crystal  space group  method  formation energy [eV atom⁻¹]  measured
rock-salt NbC  Fm-3m  RPA@r²SCAN  -0.65  formation enthalpy = -139.8 kJ/mol (fcc, 298 K)